Calculations on cubic HfZnF<sub>6</sub> (Fm-3m) with r2SCAN meta-GGA yield a volumetric mass density of 4.59 g cm⁻³, an E<sub>hull</sub> (compound itself excluded from the hull) of 14 meV per atom and a cohesive energy of 5.14 eV atom⁻¹. With r2SCAN meta-GGA, we obtain for hexagonal Pt<sub>2</sub>ScGe (P6<sub>3</sub>/mmc) a volumetric mass density of 12.38 g cm⁻³, an E<sub>hull</sub> (compound itself excluded from the hull) of 29 meV per atom, a cohesive energy of 5.83 eV atom⁻¹ and a N(E<sub>F</sub>) of 0.33 per eV per atom.